First-principles data

formula	symmetry	system	method	remark	defect formation energy [eV]
NbW2S3Se3	P3m1	neutral W vacancy (site 2 of 2), 36-atom cell, from the pure elements	r²SCAN+SOC	doubtful: it includes the strain energy of another functional's geometry	5.1
Ca5TaN4F2	Amm2	neutral N monovacancy (4-fold site), 36-atom cell, from the pure elements	PET-MAD-S 1.6 (machine-learned potential)	-	3.6
Pt5Pd2Zn	C2/m	neutral Pt vacancy (next to 4 Pd, 6 Pt and 2 Zn), 32-atom cell, from the pure elements	DFT-PBEsol	-	1.7
Co5Cu3	Fmm2	neutral Co-on-Cu antisite (site 2 of 2), 32-atom cell, Co-rich	PET-OMat-S (machine-learned potential)	-	0.1
In4Al3P4As3	P1	neutral As monovacancy (next to 3 Al and 1 In), 28-atom cell, from the pure elements	DFT-r2SCAN	-	4.2
Rh3IrGe4	Pm	neutral C interstitial defect, 32-atom cell, from the pure elements	PET-OMat-S (machine-learned potential)	-	2.3
La2CuZn4Al3	P-4m2	neutral Zn monovacancy (site 3 of 3), 30-atom cell, from the pure elements	MACE-MPA-0 (machine-learned potential)	-	1.0
LiFePb2O6	R3	neutral Pb-on-Fe antisite, 40-atom cell, from the pure elements	TPSS	doubtful: it includes the strain energy of another functional's geometry	2.2